| compound | system | theory | remark | result |
|---|---|---|---|---|
| a-InGaZnO (In:Ga:Zn = 1:3:6) | O atom (bonded to 1 In and 2 Ga; 2.97 Å from the defect) at interstitial H (charge -1; as H on metal; nearest metals Ga at 1.6 Å, Ga at 2.0 Å, Ga at 2.9 Å, In at 3.0 Å and Zn at 3.3 Å) | HSE06 on r2SCAN geometries | such values missed their lab check; a learned potential made the glass; usually not the lowest form at this charge | ¹⁷O quadrupole coupling C_Q (eQV_zz/h) 6.11 MHz |
| Si atom occupying an Zr site in amorphous Ni50Zr50 | site average | PBEsol on r2SCAN geometries | not checked against measurements; a learned potential made the glass; only 2 sites gave a value | E_f of the substitutional defect relative to bulk Si and bulk Zr -0.91 eV |
| 2H-aluminum nitride | O interstitial defect (O_i), overall spin moment 1 μB when the defect charge is -1, 0 μB when it is -2, metastable arrangement when it is -1 | DD-r2SCAN | one charge is never the lowest (negative U); such values missed their lab check | photon energy of vertical emission on electron capture at charge -1, if radiative 2.01 eV; vertical optical transition energy for electron ionization at q = -2 4.81 eV; vertical luminescence energy for valence-band hole capture, initial defect charge -2 1.84 eV; vertical photoionization energy for hole emission from charge state -1 4.64 eV |
| hydroxylated monoclinic HfO2(001), with 7.6 bridging OH per nm² | band of the bend of OH bonded to two Hf (the 3rd highest in wavenumber of 5 such; 3 modes per cell) at the reacting site before the step O-H* + HfCl4 → O-HfCl3* + HCl, 1.1 nm² cell | r2SCAN+rVV10 | not checked against measurements; less sure, as it couples to atoms that were held | IR intensity per cell from the dynamic dipole normal to the surface 65 km/mol |